Computed values

1. hexagonal Tc-Rh compound TcRh (P-6m2): r²SCAN+rVV10 magnetic moment per atom 0.00 Bohr magnetons per atom